Computed values

compound & symmetry & system & theory & remark & result \\
\hline
gallium arsenide & - & tin–copper defect pair (Sn$_\text{Ga}$–Cu$_\text{Ga}$) & HSE06 & - & E$_{bind}$ (energy cost of separating the pair) for Cu$_\text{Ga}$ (q = -1) + Sn$_\text{Ga}$ (q = +1) → (Cu$_\text{Ga}$–Sn$_\text{Ga}$) (q = 0) 0.37 eV; E$_{bind}$ (energy cost of separating the pair) for Cu$_\text{Ga}$ (q = -2) + Sn$_\text{Ga}$ (q = +1) → (Cu$_\text{Ga}$–Sn$_\text{Ga}$) (q = -1) 0.60 eV \\
tetragonal calcium tungstate & I4$_1$/a, tetragonal & tungsten-site niobium & r2SCAN with HSE06 band edges & further charges may be stable & E$_{ZPL}$ (electron capture, initial charge 0) 4.20 eV; Franck–Condon shift for electron capture at charge 0 1.26 eV; mean phonon energy ħω for electron capture at q = 0 55 meV; lower bound on the Huang–Rhys factor S for electron capture in charge state 0 23.0; classical CC-diagram barrier to nonradiative electron trapping by a defect of charge 0 1.73 eV; free-to-bound emission peak (radiative electron capture, initial q = 0) 2.94 eV \\
triclinic bismuth zinc vanadium oxide (BiZn$_2$VO$_6$) & P-1, triclinic & hole self-trapping & r2SCAN & - & stabilisation energy of the self-trapped state 0.45 eV; level position above the VBM 1.29 eV; distortion energy E$_{dist}$ 0.84 eV; barrier height for site-to-site hopping 0.26 eV \\
α-silicon nitride & - & nitrogen-site boron, Wyckoff position 2a (0, 0, 0.29) & r2SCAN with HSE06 band edges & - & luminescence band width at 300 K for capture of a hole by the defect with charge -1 0.71 eV \\